We ran r²SCAN + spin-orbit coupling on CsRbMoS<sub>4</sub> in P2<sub>1</sub>/m, monoclinic and found that its hole-band spin splitting is 0.00 meV, its valence-band linear Rashba/Dresselhaus spin-splitting coefficient is 0.00 eV Å, its conduction-band spin splitting is 0.00 meV and its conduction-band spin-splitting coefficient α is 0.00 eV Å.
We ran r²SCAN + spin-orbit coupling on C6H11N3O6 in P-1 and found that its hole-band spin splitting is 0.00 meV, its valence-band linear Rashba/Dresselhaus spin-splitting coefficient is 0.00 eV Å, its conduction-band spin splitting is 0.00 meV and its conduction-band spin-splitting coefficient α is 0.00 eV Å.
When CsGa<sub>3</sub> in I-4m2, tetragonal is calculated with r²SCAN + spin-orbit coupling, the hole-band spin splitting is 30 meV and the conduction-band spin splitting is 4 meV.
When BaBiSe<sub>2</sub>F in P4/nmm, tetragonal is calculated with r²SCAN + spin-orbit coupling, the hole-band spin splitting is 0.00 meV, the valence-band linear Rashba/Dresselhaus spin-splitting coefficient is 0.00 eV Å, the conduction-band spin splitting is 0.00 meV and the conduction-band spin-splitting coefficient α is 0.00 eV Å.
When Ba<sub>3</sub>SrMg<sub>2</sub>Te<sub>2</sub>O<sub>12</sub> in R3m, rhombohedral is calculated with r²SCAN + spin-orbit coupling, the hole-band spin splitting is 0.00 meV and the conduction-band spin splitting is 0.00 meV.
We ran r²SCAN + spin-orbit coupling on vanadium(V) oxyfluoride in P4<sub>1</sub>, tetragonal and found that its hole-band spin splitting is 0.00 meV, its conduction-band spin splitting is 7 meV and its conduction-band spin-splitting coefficient α is 0.06 eV Å.
When RbKCdF<sub>4</sub> in I4mm, tetragonal is calculated with r²SCAN + spin-orbit coupling, the hole-band spin splitting is 0.00 meV and the conduction-band spin splitting is 0.00 meV.
We ran r²SCAN + spin-orbit coupling on lithium aluminum selenide in Pna2<sub>1</sub>, orthorhombic and found that its hole-band spin splitting is 0.00 meV, its valence-band linear Rashba/Dresselhaus spin-splitting coefficient is 0.13 eV Å and its conduction-band spin splitting is 0.00 meV.
When Cs<sub>3</sub>(NH<sub>3</sub>)<sub>4</sub>H<sub>3</sub> in I-43d, cubic is calculated with r²SCAN + spin-orbit coupling, the hole-band spin splitting is 0.00 meV and the conduction-band spin splitting is 0.00 meV.
When C<sub>12</sub>H<sub>17</sub>NO<sub>4</sub> in C2/c, monoclinic is calculated with r²SCAN + spin-orbit coupling, the hole-band spin splitting is 0.00 meV, the valence-band linear Rashba/Dresselhaus spin-splitting coefficient is 0.00 eV Å, the conduction-band spin splitting is 0.00 meV and the conduction-band spin-splitting coefficient α is 0.00 eV Å.
When C<sub>6</sub>H<sub>14</sub>N<sub>2</sub>O<sub>2</sub>Si in P-1, triclinic is calculated with r²SCAN + spin-orbit coupling, the hole-band spin splitting is 0.00 meV, the valence-band linear Rashba/Dresselhaus spin-splitting coefficient is 0.00 eV Å, the conduction-band spin splitting is 0.00 meV and the conduction-band spin-splitting coefficient α is 0.00 eV Å.
We ran r²SCAN + spin-orbit coupling on LaPtO<sub>3</sub> in C2/m, monoclinic and found that its hole-band spin splitting is 0.00 meV, its valence-band linear Rashba/Dresselhaus spin-splitting coefficient is 0.00 eV Å, its conduction-band spin splitting is 0.00 meV and its conduction-band spin-splitting coefficient α is 0.00 eV Å.